Within r2SCAN + spin-orbit coupling, C11H21AlO6 [P-1] is found to have a VB spin splitting of 0.00 meV, a linear-in-k valence-band spin-splitting parameter of 0.00 eV Å, a CB spin splitting of 0.00 meV and a k-linear conduction-band spin-splitting coefficient of 0.00 eV Å. Na2Mg2WO6 [C2/m] was studied in DFT-r2SCAN, where its formation enthalpy equals -2.50 eV/atom.